Simulation summary

3C-SiC (F-43m), Mg on Si's site, charge -2, no free-carrier scattering, 1e20 defects/cm³, 300 K, relaxation-time approximation by PBEsol (partly with r2SCAN force constants) + T-matrix and Boltzmann transport (remark: the same calculation in r2SCAN missed its lab check on dopants that give free carriers; the defect's scattering is probably a little low; may not be converged in the phonon mesh) -> frequency up to which the spectral thermal conductivity integrates to 50% of κ_lat 4.0 THz, phonon mean free path at 50% cumulative thermal conductivity 860 nm